Computed values

According to GGA-PBEsol, the (010) facet of Al<sub>3</sub>BP<sub>3</sub>As in Pmm2 (9.3 Å film) has a surface energy of 0.92 J/m2.
According to GGA-PBEsol, the (110) facet of NbNi<sub>2</sub> in Cmcm (7.7 Å film) has a surface energy of 2.49 J/m2.